Computed values

intermetallic PdPt₂Ni (Pmmm, orthorhombic); PBE; N(E) within ~0.2 eV of EF: 1.569 states/eV per atom; average band velocity magnitude at EF: 2.672 10⁵ m/s; spin polarization P close to the Fermi level: -41.27 %; max. atomic spin moment ms: 0.875 μB
tantalum niobium carbide TaNbC (P3m1, trigonal), +3% biaxial strain parallel to (101̄0); r2SCAN (remark: doubtful: the k-mesh, or the interpolation on it, may be too coarse); N(E) within ~0.2 eV of EF: 0.275 states/eV per atom
delta-WC, sheared by +1.2% between the [11̄00] and [112̄0] axes; WC; N(E) within ~0.2 eV of EF: 0.147 states/eV per atom; energy relative to the unstrained structure: 1.061 meV per atom; τ_shear: 2.814 GPa
intermetallic RuRh (C2, monoclinic), -0.5% biaxial strain parallel to (010); LDA; N(E) within ~0.2 eV of EF: 0.945 states/eV per atom
intermetallic Fe₂Co₃Ni₃ (P4̄m2, tetragonal), +1% biaxial strain parallel to (001); PBEsol; N(E) within ~0.2 eV of EF: 0.746 states/eV per atom; spin polarization P close to the Fermi level: -42.12 %; max. atomic spin moment ms: 2.655 μB
ordered Hf₀.₂₅Zr₀.₂₅Ti₀.₅Si (Pm, monoclinic), +2.4% biaxial strain parallel to (001); PBEsol; N(E) within ~0.2 eV of EF: 0.293 states/eV per atom; energy relative to the unstrained structure: 15.42 meV per atom; half-trace of the in-plane stress tensor (compression negative): 6.384 GPa
hcp Mg (P63/mmc), +3% biaxial strain in the (10-10) plane; PBE+D3(BJ); N(E) within ~0.2 eV of EF: 0.414 states/eV per atom; half-trace of the in-plane stress tensor (compression negative): 2.041 GPa
TiTaO4 (I-4m2); PBE; N(E) within ~0.2 eV of EF: 0.691 states/eV per atom; spin polarization P close to the Fermi level: 88.95 %; max. atomic spin moment ms: 0.653 μB
intermetallic Zn₅Sn (R32, rhombohedral), under an applied pressure of 5 GPa; PBEsol; N(E) within ~0.2 eV of EF: 0.269 states/eV per atom
zirconium niobium nitride ZrNbN₂ (P4/mmm, tetragonal); PBE; N(E) within ~0.2 eV of EF: 0.425 states/eV per atom; average band velocity magnitude at EF: 8.768 10⁵ m/s
ordered Ba₀.₅Sr₀.₅Bi₃ (P4/mmm, tetragonal); PBE (remark: doubtful); N(E) within ~0.2 eV of EF: 0.547 states/eV per atom
TiHfCN (P4/mmm), -1.6% biaxial strain in the (100) plane; PBEsol; N(E) within ~0.2 eV of EF: 0.292 states/eV per atom; average band velocity magnitude at EF: 6.717 10⁵ m/s; energy relative to the unstrained structure: 11.07 meV per atom; half-trace of the in-plane stress tensor (compression negative): -10.41 GPa
rock-salt LaS (Fm-3m), at 0.5 GPa; PBE; N(E) within ~0.2 eV of EF: 0.461 states/eV per atom; average band velocity magnitude at EF: 8.700 10⁵ m/s
titanium cobalt nickel silicide Ti₃Co₂NiSi₃ (Amm2, orthorhombic); PW91; N(E) within ~0.2 eV of EF: 0.745 states/eV per atom
WC-type TaAs; PBEsol; N(E) within ~0.2 eV of EF: 0.141 states/eV per atom
intermetallic Ru₃Ir₂Co (P3̄m1, trigonal), +1.5% uniaxial deformation along [0001], cell otherwise fixed; PBEsol; N(E) within ~0.2 eV of EF: 1.069 states/eV per atom; spin polarization P close to the Fermi level: -8.81 %; max. atomic spin moment ms: 1.370 μB; energy relative to the unstrained structure: 5.571 meV per atom; uniaxial stress (+ tensile, − compressive): 9.176 GPa
Ag2 B1 K1 N2 (I4/mmm, tetragonal); PBE+D3 (remark: doubtful); N(E) within ~0.2 eV of EF: 0.069 states/eV per atom
copper gallium sulfide CuGaS₂ (P3m1, trigonal), -3% biaxial strain parallel to (0001); r2SCAN (remark: doubtful); N(E) within ~0.2 eV of EF: 0.030 states/eV per atom
tantalum niobium nitride Ta₂NbN₃ (P6̄, hexagonal); MS2 (remark: doubtful); N(E) within ~0.2 eV of EF: 0.102 states/eV per atom
Hf1 Se1 Te1, isolated sheet, cell parameters taken from MoSeTe; PBE; N(E) within ~0.2 eV of EF: 0.398 states/eV per atom
In1 Sb1 Se3, isolated sheet; RPBE; N(E) within ~0.2 eV of EF: 0.239 states/eV per atom
tantalum vanadium carbide Ta₂VC₃ (I4/mmm, tetragonal), +1.5% (001) biaxial strain, out-of-plane dimension fixed; revTPSS; N(E) within ~0.2 eV of EF: 0.428 states/eV per atom; energy relative to the unstrained structure: 11.40 meV per atom; half-trace of the in-plane stress tensor (compression negative): 11.98 GPa
thallium indium phosphide TlInP₂ (P4/mmm, tetragonal); PBEsol; N(E) within ~0.2 eV of EF: 0.374 states/eV per atom; average band velocity magnitude at EF: 8.413 10⁵ m/s
barium manganese iron oxide Ba₂MnFeO₆ (P4/mmm, tetragonal); PBE; N(E) within ~0.2 eV of EF: 0.280 states/eV per atom; spin polarization P close to the Fermi level: 66.20 %; max. atomic spin moment ms: 3.055 μB